Within rev-vdW-DF2, the elementary step O2* → 2O* on Rh(211) with a Cl precoverage of 5.6 × 10¹⁴ atoms/cm² (slab area 1.07 × 10⁻¹⁴ cm² per cell) (remark: this method missed its lab check on clean surfaces' barriers; an adsorbed state may be short-lived; the saddle is mainly another motion than the bond's breaking) is found to have an activation barrier relative to the adsorbed reactant of 0.12 eV.
the reaction Ru(acac)2(CO)2* → Ru(acac)2(CO)* + CO* on Ru(0001) precovered with 13.2 Al per nm² (1.59 nm² cell, acac: acetylacetonate) was studied in r²SCAN+rVV10//rev-vdW-DF2 (remark: the same calculation in rev-vdW-DF2 missed its lab check on clean surfaces' barriers; the surface itself rearranges; the barrier may be far too high, as the path may not begin at the reactant's lowest pose; the search may have missed a lower arrangement of the layer), where its activation barrier relative to the adsorbed reactant equals 1.82 eV.